DFT results

LDA (VWN) gives selenium (Se) in C2/m (remark: doubtful: it includes the strain energy of another functional's geometry) a total-energy difference E − E_P3121 of 74.04 meV atom⁻¹.